{"formula": "La₂ScInO₆", "sg": "P2₁/c", "case": "under 9 GPa pressure", "xc": "r²SCAN", "remark": "doubtful", "reciprocal of the direction-averaged inverse hole effective mass [m₀]": 1.250}
{"formula": "SnHgS₂", "sg": "P3m1", "case": "under 2 GPa pressure", "xc": "SCAN", "reciprocal of the direction-averaged inverse hole effective mass [m₀]": 0.540}
{"formula": "Mg₈SnSi₃O₁₆", "sg": "Pm", "xc": "revTPSS", "reciprocal of the direction-averaged inverse hole effective mass [m₀]": 2.135, "50th-percentile optical transition energy [eV]": 11.32}
{"formula": "PbHgSe₂", "sg": "Pnma", "xc": "mTASK", "remark": "doubtful", "reciprocal of the direction-averaged inverse hole effective mass [m₀]": 0.481}
{"formula": "Mg₃GeS₂Se₂", "sg": "Cmmm", "xc": "LDA", "reciprocal of the direction-averaged inverse hole effective mass [m₀]": 0.457}
{"formula": "NaLaIn₂I₆", "sg": "R3", "xc": "GGA-PBEsol", "reciprocal of the direction-averaged inverse hole effective mass [m₀]": 1.098, "Voigt–Reuss–Hill shear modulus [GPa]": 3.07, "E_Hill [GPa]": 8.56, "single-crystal elastic constant C11 [GPa]": 19.96, "single-crystal elastic constant C12 [GPa]": 15.38}
{"formula": "C₈H₁₄O₆Se₂", "sg": "P1̄", "xc": "LDA", "remark": "doubtful", "reciprocal of the direction-averaged inverse hole effective mass [m₀]": 3.778}
{"formula": "Zn5SeTe4", "sg": "Cm", "case": "+3% uniaxial strain along [001], other dimensions held", "xc": "LDA", "reciprocal of the direction-averaged inverse hole effective mass [m₀]": 0.179, "E_strain [meV per atom]": 7.213, "axial stress under uniaxial loading (tensile positive) [GPa]": 2.843}
{"formula": "Pb₂CdO₂I₂", "sg": "C2/m", "xc": "rVV10", "reciprocal of the direction-averaged inverse hole effective mass [m₀]": 1.175, "Voigt–Reuss–Hill shear modulus [GPa]": 15.50, "E_Hill [GPa]": 40.40, "VRH Poisson's ratio": 0.303}
{"formula": "C4H20B4Cl2N2O6", "sg": "P-1", "xc": "rVV10", "remark": "doubtful", "reciprocal of the direction-averaged inverse hole effective mass [m₀]": 6.936}
{"formula": "Zn₃HgS₃Se", "sg": "Amm2", "xc": "PBEsol+U", "reciprocal of the direction-averaged inverse hole effective mass [m₀]": 0.284}
{"formula": "B₆NP₅", "sg": "Pmm2", "xc": "LDA", "reciprocal of the direction-averaged inverse hole effective mass [m₀]": 0.297}
{"formula": "Ir₂Sn₂SeS", "sg": "Pc", "case": "(010)-plane biaxial strain: +1.2%", "xc": "r²SCAN", "remark": "doubtful", "reciprocal of the direction-averaged inverse hole effective mass [m₀]": 0.313}
{"formula": "SrNiYTaO6", "sg": "F-43m", "xc": "SCAN", "reciprocal of the direction-averaged inverse hole effective mass [m₀]": 0.727, "largest atomic spin magnetic moment [μ_B]": 1.694}
{"formula": "Cs₂MnF₆", "sg": "P3̄m1", "case": "(0001)-plane biaxial strain: +1%", "xc": "LDA", "remark": "doubtful", "reciprocal of the direction-averaged inverse hole effective mass [m₀]": 8.321}
{"formula": "HCl", "sg": "Pnma", "case": "under 3 GPa pressure", "xc": "TASK", "reciprocal of the direction-averaged inverse hole effective mass [m₀]": 1.437}